Simulation summary

## 4H-SiC (space group P63mc), vacancy of C next to a vacancy of C, on the hexagonal site of C and the quasi-cubic site of C, net spin 1 μB at charge +3 and 0 μB at charge +2
DD-r2SCAN results
remark: the pair isn't bound at some charges
mass-weighted displacement ΔQ between the charge states (+3/+2): 4.18 amu^½ Å
largest displacement of an atom between the charge states (+3/+2): 0.66 Å

## dissociative electron attachment to gas-phase CuF2 yielding CuF⁻ + F
CCSD(T)//ωB97X-D3(BJ) results
remark: not checked against measurements
thermochemical threshold energy at 0 K: 2.56 eV

## gas-phase reaction ZnBr2 + HF → ZnFBr + HBr
CCSD(T)//PBE0-D3(BJ) results
remark: not checked against measurements
reaction enthalpy at 298 K: 76.8 kJ/mol

## gas-phase reaction SnCl3(O2CH) → SnHCl3 + CO2
ωB97M(2)//PBE0-D3(BJ) results
remark: not checked against measurements
reaction enthalpy at 298 K: 17.4 kJ/mol